{"formula": "baddeleyite-type HfO2", "case": "Zr_Hf defect, charge -1, spin 1/2, about C1 symmetry, nucleus: O with 3 Hf at 2.12 to 2.24 Å and 1 Zr at 2.25 Å, 2.25 Å from the atom with the most spin", "xc": "HSE06", "isotropic ¹⁷O HFCC [MHz]": 0.61, "oxygen-17 anisotropic hyperfine constant b, defined by A∥ = a + 2b [MHz]": -5.84, "net spin within the atom's Voronoi cell [electrons]": 0.072, "Np↑ − Np↓ in the atom's PAW sphere [electrons]": 0.014}
{"formula": "reaction Hdmpd* → dmpd* + H* on Ru(10-11)", "case": "Hdmpd: 2,4-dimethyl-1,3-pentadiene, dmpd: 2,4-dimethylpentadienyl", "xc": "harmonic transition-state theory on rev-vdW-DF2", "remark": "this method missed its lab check on barriers", "log10 of the rate constant of the forward reaction in s⁻¹ at 200 °C": 9.8, "log10 of the rate constant of the forward reaction in s⁻¹ at 300 °C": 10.3, "log10 of the rate constant of the forward reaction in s⁻¹ at 400 °C": 10.7, "log10 of the reverse rate constant in s⁻¹ at 300 °C, per site at unit coverages": 3.8, "log₁₀ of the surface reaction probability per collision from the gas phase at 300 °C": 0.0}
{"formula": "4H-SiC", "case": "Cl_i defect", "xc": "HSE06", "remark": "a lower state may be missing; a charge may not be stable; the host's gap may be too narrow; this method missed its lab check", "donor level (0/+) above Ev [eV]": 2.81, "donor level (0/+) below Ec [eV]": 0.33, "acceptor level (−/0) above Ev [eV]": 2.91, "acceptor level (−/0) below Ec [eV]": 0.23}
{"formula": "amorphous InGaZnO4 of low density (5.24 g/cm³)", "case": "O atom (of a hydroxyl; neighbours In at 2.22 Å (which has 5 O), In at 2.23 Å (6 O), In at 2.41 Å (3 O); H at 0.972 Å; 0.97 Å from the defect) at interstitial H (charge -1; as a hydroxyl; nearest metals In at 2.5 Å, In at 2.7 Å, Zn at 2.8 Å, In at 2.8 Å and In at 3.1 Å)", "xc": "LAK on r2SCAN geometries", "remark": "such values missed their lab check; a learned potential made the glass; metals trap two of the electrons, and in HSE06 such forms are almost never as stable as charge +1; includes a lasting rearrangement of the glass", "C_Q(¹⁷O) [MHz]": -6.46, "EFG asymmetry parameter η": 0.16}